Computed values

[r²SCAN] NbZrHfTe6, I_Te (next to 1 Hf and 2 Zr) in a sheet, on 1 of 18 sublattice sites (remark: doubtful): work function = 4.58 eV
[PBEsol] CoCuAl [F-43m], (110) surface, 9.7 Å film: work function = 4.49 eV
[PBE] rhombohedral Sn2Li5 [R-3m], (0001) surface plane, film thickness 19.8 Å: work function = 3.54 eV
[r²SCAN] monoclinic RhRu2 [C2/c], (001) surface plane, film thickness 6.4 Å: work function = 5.10 eV
[PBEsol] In2GaSe4, neutral Se vacancy (next to 1 Ga) in a sheet, 28-atom cell (remark: doubtful): work function = 4.20 eV
[LDA] fluorite-type Al2Cu [Fm-3m], (111) surface, 9.9 Å film: work function = 4.34 eV
[r²SCAN+rVV10] TaMoSe4 [Cm], sheet, 2 layers: work function = 5.67 eV
[PBEsol] tetragonal SnCuAg [I4/mmm], (001) surface plane, film thickness 6.6 Å: work function = 4.49 eV
[PBEsol] MoSeTe, Br_Te (site 1 of 2) in a sheet, doped with 25% bromine (remark: doubtful): work function = 4.78 eV
[PBEsol] rhombohedral PbSiGe2 [R3m], (11-20) surface plane, film thickness 8.3 Å: work function = 4.60 eV
[PBEsol] C54 titanium disilicide, (010) surface plane, film thickness 8.2 Å: work function = 4.57 eV; vs measured: TiSi2 (Fddd): work function = 3.95 eV
[RPBE] iridium (Ir), (111)-oriented slab, approx. thickness 11 Å, Rh instead of the outermost Ir: work function = 4.94 eV
[r²SCAN] PdPt [P4/nmm], (100) surface, 5.5 Å film: work function = 5.24 eV
[r²SCAN] monoclinic AlIn2Sc2N5 [C2/m], (100) surface plane, film thickness 18.3 Å: work function = 5.18 eV
[r²SCAN] monoclinic NiPdSi2 [P21/m], (001) surface plane, film thickness 17.8 Å: work function = 4.68 eV
[PBE] hexagonal close-packed cadmium, (10-11) surface plane, film thickness 9.5 Å (remark: doubtful: the cells may differ in a second way, such as a distortion that only some of them made, so their differences needn't come from the stated change): work function = 4.06 eV; vs measured: Cd (P63/mmc): work function = 4.22 eV (relatively uncertain, contact potential difference)
[r²SCAN] trigonal MoHfCN [P3m1], (11-20) surface plane, film thickness 4.5 Å: work function = 3.80 eV
[revPBE] trigonal Y2CH2 [P-3m1], (11-20) surface plane, film thickness 5.4 Å (remark: doubtful): work function = 2.44 eV
[r²SCAN] tetragonal Pd5Ti3 [P4/mmm], (110) surface plane, film thickness 7.0 Å: work function = 4.40 eV
[PW91] tetragonal manganese disilicide (MnSi2) [I4/mcm], (101) surface plane, film thickness 5.4 Å (remark: doubtful): work function = 4.69 eV
[PBE] orthorhombic PtTiSi2 [Pmn21], (100) surface plane, film thickness 4.0 Å: work function = 4.69 eV
[PBEsol] rock salt zinc oxide, (110) surface plane, film thickness 7.6 Å: work function = 5.01 eV; vs measured: ZnO (P63mc): work function = 4.3 eV (approximate, electron transport layer)
[r²SCAN] orthorhombic MoTi3N2 [Imm2], (010) surface plane, film thickness 6.2 Å: work function = 3.51 eV
[PBEsol] monoclinic IrTiSi2 [P21/m], (010) surface plane, film thickness 8.0 Å: work function = 4.85 eV